* L10 PtPd: r2SCAN universal anisotropy index 0.85
* orthorhombic GaRh₅B₂ (#71): r2SCAN universal anisotropy index 1.5
* monoclinic NiCo (#12): r2SCAN universal anisotropy index 0.65